## Fe₂LiF₅ (Cmcm)
r²SCAN+U results
crystal density: 3.46 g/cc
ΔE vs. competing phases: 65 meV/atom

## K3Tl3Cr2Se6 (P-62m)
DFT (PBE) results
crystal density: 4.67 g/cc
ΔE vs. competing phases: 41 meV/atom
atomisation energy per atom: 3.00 eV per atom

## CoCr₂B₂ (Immm), NSP calculation
r2SCAN meta-GGA results
crystal density: 7.13 g/cc
atomisation energy per atom: 5.07 eV per atom
density of states at the Fermi energy: 0.66 per eV per atom

## Cu₅Pb₂O₈ (Imm2)
r2SCAN meta-GGA results
crystal density: 6.93 g/cc
ΔE vs. competing phases: 63 meV/atom
atomisation energy per atom: 4.00 eV per atom

## TaTe₂Cl₆ (C2/m)
r²SCAN+rVV10 results
crystal density: 3.97 g/cc
ΔE vs. competing phases: 9 meV/atom
atomisation energy per atom: 3.57 eV per atom

## NiThSi (I4₁md)
r2SCAN meta-GGA results
crystal density: 9.09 g/cc
ΔE vs. competing phases: -36 meV/atom
atomisation energy per atom: 5.92 eV per atom
density of states at the Fermi energy: 0.77 per eV per atom

## low carnegieite (AlNaSiO₄)
r2SCAN meta-GGA results
crystal density: 2.57 g/cc
ΔE vs. competing phases: 19 meV/atom
atomisation energy per atom: 5.91 eV per atom
measured: AlNaSiO4 (carnegieite, triclinic): density = 2.57 g/cm³

## Au₂TeSe (Cm)
r²SCAN+D4 results
crystal density: 9.80 g/cc
density of states at the Fermi energy: 0.132 per eV per atom

## NbScOS₂ (R3̄m)
r2SCAN meta-GGA results
crystal density: 4.46 g/cc
ΔE vs. competing phases: 73 meV/atom
density of states at the Fermi energy: 0.07 per eV per atom

## AlNaH₂ (Cmcm)
r2SCAN meta-GGA results
crystal density: 1.39 g/cc
ΔE vs. competing phases: 69 meV/atom
atomisation energy per atom: 2.49 eV per atom

## BiBaK (F4̄3m)
vdW-DF-cx results
crystal density: 4.51 g/cc

## AlIr₃LaCa (P6̄m2)
r2SCAN meta-GGA results
crystal density: 11.75 g/cc
ΔE vs. competing phases: 33 meV/atom
atomisation energy per atom: 5.90 eV per atom
density of states at the Fermi energy: 0.71 per eV per atom

## Zr₃O₄S₂ (I4/mmm)
DFT (PBE) results
crystal density: 5.71 g/cc
ΔE vs. competing phases: 44 meV/atom
atomisation energy per atom: 6.90 eV per atom

## PtUSi (Pnma), NSP calculation
r2SCAN meta-GGA results
crystal density: 13.98 g/cc
atomisation energy per atom: 5.92 eV per atom
density of states at the Fermi energy: 1.824 per eV per atom

## LiSiO (P3̄m1)
r²SCAN+rVV10 results
crystal density: 2.23 g/cc
ΔE vs. competing phases: 264 meV/atom
atomisation energy per atom: 4.77 eV per atom
density of states at the Fermi energy: 0.10 per eV per atom

## CaAu3 (Pm-3m)
DFT (PBE) results
crystal density: 12.89 g/cc
atomisation energy per atom: 3.26 eV per atom
density of states at the Fermi energy: 0.42 per eV per atom

## VCrTeBr₃ (Pmc2₁)
r²SCAN+U+rVV10 results
crystal density: 5.02 g/cc
ΔE vs. competing phases: 118 meV/atom

## VWO4 (I41md)
r²SCAN+U results
crystal density: 7.57 g/cc

## Lu3Ni (Pnma)
DFT (PBE) results
crystal density: 10.09 g/cc
ΔE vs. competing phases: -19 meV/atom
atomisation energy per atom: 4.58 eV per atom
density of states at the Fermi energy: 1.13 per eV per atom

## GaRhNb₆ (Pm3̄)
DFT (PBE) results
crystal density: 8.77 g/cc
ΔE vs. competing phases: 6 meV/atom
atomisation energy per atom: 6.53 eV per atom
density of states at the Fermi energy: 1.25 per eV per atom

## CaLiP (Pnma)
r2SCAN meta-GGA results
crystal density: 2.27 g/cc
ΔE vs. competing phases: -80 meV/atom
atomisation energy per atom: 3.55 eV per atom

## MnFe₂Sb (Fm3̄m)
r2SCAN meta-GGA results
crystal density: 8.59 g/cc
ΔE vs. competing phases: 282 meV/atom
atomisation energy per atom: 3.61 eV per atom
density of states at the Fermi energy: 0.67 per eV per atom

## Zn₂MgSm (Fm3̄m)
r2SCAN meta-GGA results
crystal density: 6.27 g/cc
ΔE vs. competing phases: -38 meV/atom
density of states at the Fermi energy: 0.35 per eV per atom

## CsB₂F₇ (C2)
DFT (PBE) results
crystal density: 2.36 g/cc
ΔE vs. competing phases: 8 meV/atom
atomisation energy per atom: 5.08 eV per atom

## ScB₃C (Cmmm)
r2SCAN meta-GGA results
crystal density: 3.01 g/cc
atomisation energy per atom: 6.43 eV per atom
density of states at the Fermi energy: 0.21 per eV per atom

## GdTeI₆ (P1)
r2SCAN meta-GGA results
crystal density: 4.65 g/cc
ΔE vs. competing phases: 75 meV/atom
atomisation energy per atom: 2.53 eV per atom

## URhSi (Pnma)
r2SCAN meta-GGA results
crystal density: 11.31 g/cc
ΔE vs. competing phases: 15 meV/atom
atomisation energy per atom: 5.99 eV per atom
density of states at the Fermi energy: 0.94 per eV per atom

## Nb₃CsS₆ (P6̄2m)
r2SCAN meta-GGA results
crystal density: 3.82 g/cc
atomisation energy per atom: 5.19 eV per atom
density of states at the Fermi energy: 0.53 per eV per atom

## NbSn₂ScO₆ (P3̄1c)
r²SCAN+rVV10 results
crystal density: 4.76 g/cc
ΔE vs. competing phases: 98 meV/atom
atomisation energy per atom: 6.04 eV per atom

## ZrCuB (Pmmm)
r2SCAN meta-GGA results
crystal density: 7.03 g/cc
atomisation energy per atom: 5.78 eV per atom
density of states at the Fermi energy: 0.495 per eV per atom

## CsCuThSe3 (Cmcm)
r2SCAN meta-GGA results
crystal density: 5.93 g/cc
ΔE vs. competing phases: -93 meV/atom
atomisation energy per atom: 4.59 eV per atom

## NbSiN₃ (P3m1)
r²SCAN+rVV10 results
crystal density: 4.67 g/cc
atomisation energy per atom: 6.22 eV per atom